At the HSE06-D3//r2SCAN+rVV10 level, BBr3 on hydroxylated α-Al2O3(0001) with 15.3 bridging OH per nm² (undissociated, 0.73 molecules/nm²) (remark: not checked against measurements; a bond of the surface opens) shows an adsorption energy E_ads (negative = exothermic) of -1.85 eV.
According to ωB97M-V//r2SCAN+rVV10, SiCl4/hydroxylated m-HfO2(001), bridging OH density 7.6 nm⁻² (undissociated, 0.95 molecules/nm²) (remark: not checked against measurements) has an adsorption energy E_ads (negative = exothermic) of -1.84 eV.
At the HSE06-D3//r2SCAN+rVV10 level, WF6 on AlN(0001), top Al atoms three-quarters NH2-terminated and one-quarter NH3-terminated (undissociated, 1.00 molecules/nm²) (remark: not checked against measurements; the gap nearly closes, so it's sensitive to the cell and method; the slab has an unscreened polarization field) shows an adsorption energy E_ads (negative = exothermic) of -0.34 eV.
According to rev-vdW-DF2//r2SCAN+rVV10, SiH3(NMe2) adsorbed on amorphous Si3N4 with 4.3 NH2 and 4.3 NH per nm² (undissociated, 0.86 molecules/nm²) (remark: not checked against measurements; one small patch, and a learned potential made the glass; the surface is metastable, as it has a lower form) has an adsorption energy E_ads (negative = exothermic) of -0.55 eV.
According to rev-vdW-DF2//r2SCAN+rVV10, TiBr4 on a Si(100)-(2×1) slab whose dimer atoms each carry one H (undissociated, 0.85 molecules/nm²) (remark: not checked against measurements) has an adsorption energy E_ads (negative = exothermic) of -0.38 eV.
According to RPBE-D3//r2SCAN+rVV10, BF3 on fluorinated rutile TiO2(110) (5.2 terminal F and 5.2 bridging F per nm²) (undissociated, 0.87 molecules/nm²) (remark: not checked against measurements; depends on the slab's thickness; the surface is metastable, as it has a lower form) has an adsorption energy E_ads (negative = exothermic) of -0.16 eV.
According to rev-vdW-DF2//r2SCAN+rVV10, AlMe2Cl adsorbed on amorphous SiO2 with 4.1 OH per nm² (undissociated, 0.69 molecules/nm²) (remark: the same calculation in r2SCAN+rVV10 missed its lab check; one small patch, and a learned potential made the glass; counts from the monomer, though the vapour can be largely dimers; the surface is metastable, as it has a lower form) has an adsorption energy E_ads (negative = exothermic) of -1.37 eV.
According to rev-vdW-DF2//r2SCAN+rVV10, Cl(ads) on bare NiO(100), atomic adsorption (coverage of 0.73 nm⁻²) (remark: not checked against measurements; no Hubbard U) has an adsorption energy E_ads (negative = exothermic) of -2.77 eV and an adsorption energy E_ads, with ½ E(Cl2) as the adsorbate reference of -1.35 eV.
According to RPBE//rev-vdW-DF2, O2 adsorbed on Rh(111) precovered with 1.3 (Cp) per nm² (1.57 nm² cell) (remark: the same calculation in rev-vdW-DF2 missed its lab check on clean surfaces) has an E_ads (negative if bound) of -1.00 eV.
According to r2SCAN+rVV10, GaEt3 adsorbed on hydroxylated hexagonal La2O3(0001), with 10.0 OH per nm² (undissociated, 0.83 molecules/nm²) (remark: not checked against measurements; one of several forms of this termination; the surface is metastable, as it has a lower form) has an adsorption energy E_ads (negative = exothermic) of -1.75 eV.
According to rev-vdW-DF2, Al(C2H5)F2 adsorbed at the Al-terminated γ-TiAl(110) surface (remark: this method missed its lab check) has an E_ads (negative if bound) of -1.97 eV and a reaction energy to form it from solid aluminum and gaseous CH4, HF and H2 of -3.22 eV.
According to RPBE//rev-vdW-DF2, the SiH4 adsorbate on Ru(0001) precovered with acetylacetonate (acac) at an areal density of 2.5 nm⁻² (1.59 nm² cell, acac: acetylacetonate) (remark: the same calculation in rev-vdW-DF2 missed its lab check on clean surfaces; an adsorbed state may be short-lived; only a state on top of the layer, and a chemisorbed one may have been missed; it may split as it lands) has an E_ads (negative if bound) of 0.12 eV.